Computed values

| Crystal | Space group | Case | Theory | Remark | Result |
|---|---|---|---|---|---|
| Al4CO4 | Cmc21 | interstitial C | r²SCAN with HSE06 band edges | - | transition level above valence band (-1/-2) 4.88 eV; transition level below conduction band (-1/-2) 0.30 eV |
| β-SrCN2 | R-3m | interstitial N | DD-RSH-CAM | - | transition level above valence band (+1/0) 2.11 eV; transition level below conduction band (+1/0) 3.86 eV; transition level above valence band (0/-1) 3.40 eV; transition level below conduction band (0/-1) 2.58 eV; transition level above valence band (-1/-2) 4.88 eV; transition level below conduction band (-1/-2) 1.10 eV |
| Al2 In1 Sb3 | No. 9 | Sb_In | HSE06 | further charges may be stable | transition level above valence band (+2/+1) 0.47 eV; transition level below conduction band (+2/+1) 1.15 eV; transition level above valence band (+1/0) 0.82 eV; transition level below conduction band (+1/0) 0.80 eV |
| C12H16CaK2N12O16 | No. 12 | V_O | HSE06 | further charges may be stable | transition level above valence band (+2/+1) 1.21 eV; transition level below conduction band (+2/+1) 4.99 eV; transition level above valence band (+1/0) 1.37 eV; transition level below conduction band (+1/0) 4.83 eV; transition level above valence band (0/-1) 5.89 eV; transition level below conduction band (0/-1) 0.31 eV |
| Tm3B5O12 | Pmna | C on O's site, site 4g at 0.25 0.34 0.25 | HSE06 | further charges may be stable; 4f levels left out | transition level above valence band (0/-1) 2.74 eV; transition level below conduction band (0/-1) 4.43 eV; transition level above valence band (-1/-2) 4.50 eV; transition level below conduction band (-1/-2) 2.67 eV |
| ordered In0.25Al0.75Sb | No. 215 | Co_In | r²SCAN+rVV10 with HSE06 band edges | - | transition level above valence band (0/-1) 0.08 eV; transition level below conduction band (0/-1) 1.42 eV; transition level above valence band (-1/-2) 1.41 eV; transition level below conduction band (-1/-2) 0.09 eV |
| Bi3 In4 S10 | No. 2 | Br_S, site 2i at 0.37 0.52 0.9 | HSE06 | - | transition level above valence band (+1/-1) 1.31 eV; transition level below conduction band (+1/-1) 0.27 eV |
| monoclinic zirconia | - | (F_O + Sc_Zr) complex | HSE06 | - | transition level above valence band (+1/0) 0.29 eV; transition level below conduction band (+1/0) 4.91 eV |
| Ba1 Hf2 O5 | No. 12 | V_Ba, site 2a at 0 0 0 | r²SCAN with HSE06 band edges | - | transition level above valence band (-1/-2) 1.22 eV; transition level below conduction band (-1/-2) 3.89 eV |
| monoclinic gallium oxide | - | (Ge_Ga + Ti_Ga) complex | HSE06 | - | transition level above valence band (+2/+1) 3.18 eV; transition level below conduction band (+2/+1) 1.01 eV |
| Ag1 Ge1 O5 Sb1 | No. 15 | N_O, site 8f at 0.11 0.2 0.62 | HSE06 | - | transition level above valence band (0/-1) 1.35 eV; transition level below conduction band (0/-1) 0.76 eV |
| As1 In1 Se3 | No. 36 | Ce_In | r²SCAN+rVV10 with HSE06 band edges | further charges may be stable | transition level above valence band (+1/0) 0.41 eV; transition level below conduction band (+1/0) 0.81 eV |
| Zn3BeSe4 | P-43m | Al on Be's site | r²SCAN with HSE06 band edges | - | transition level above valence band (+1/0) 2.96 eV; transition level below conduction band (+1/0) 0.03 eV |
| As2 Ga2 Sr1 | No. 10 | Se_As, site 2n at 0.26 0.5 0.53 | r²SCAN with HSE06 band edges | - | transition level above valence band (+1/0) 0.82 eV; transition level below conduction band (+1/0) 0.01 eV |
| Bi1 Sb1 Te3 | No. 160 | F_Te, site 3a at 0 0 0.39 | HSE06 | - | transition level above valence band (+1/0) 0.64 eV; transition level below conduction band (+1/0) 0.00 eV |
| B2 S4 Sr1 | No. 14 | Cl_S, site 4e at 0.27 0.01 0.86 | HSE06 | - | transition level above valence band (+1/-1) 2.11 eV; transition level below conduction band (+1/-1) 1.71 eV |
| B5 I1 Mg8 N10 | No. 74 | V_B, site 8h at 0 0.11 0.1 | HSE06 | - | transition level above valence band (0/-1) 3.18 eV; transition level below conduction band (0/-1) 0.75 eV |
| C9H7NO4Zn | No. 15 | V_N | r²SCAN+rVV10 with HSE06 band edges | - | transition level above valence band (+1/0) 0.70 eV; transition level below conduction band (+1/0) 4.00 eV; transition level above valence band (0/-1) 3.10 eV; transition level below conduction band (0/-1) 1.59 eV |
| SrZr(PO4)2 | P-1 | Ho on Sr's site | r²SCAN with HSE06 band edges | further charges may be stable; 4f levels left out | transition level above valence band (+1/0) 4.68 eV; transition level below conduction band (+1/0) 1.41 eV |
| Mg1 Na6 S4 | No. 186 | Li_Mg | HSE06 | - | transition level above valence band (+1/-1) 0.93 eV; transition level below conduction band (+1/-1) 2.63 eV |
| Ga2 Ge1 O5 | No. 63 | N_O, site 4c at 0 0.26 0.25 | HSE06 | further charges may be stable | transition level above valence band (+3/-1) 1.67 eV; transition level below conduction band (+3/-1) 2.87 eV |
| LaBi3Se6 | P21/m | Fe on La's site | r²SCAN+rVV10 with HSE06 band edges | - | transition level above valence band (0/-1) 0.41 eV; transition level below conduction band (0/-1) 1.16 eV; transition level above valence band (-1/-2) 1.46 eV; transition level below conduction band (-1/-2) 0.11 eV |
| alpha-zinc pyrovanadate | - | Mn_Zn | HSE06 | - | transition level above valence band (+2/+1) 0.42 eV; transition level below conduction band (+2/+1) 3.62 eV; transition level above valence band (+1/0) 2.20 eV; transition level below conduction band (+1/0) 1.83 eV |
| TiSn7O16 | Immm | Ti vacancy | HSE06 | - | transition level above valence band (+1/0) 1.12 eV; transition level below conduction band (+1/0) 2.27 eV; transition level above valence band (0/-1) 1.96 eV; transition level below conduction band (0/-1) 1.43 eV; transition level above valence band (-1/-3) 2.02 eV; transition level below conduction band (-1/-3) 1.37 eV |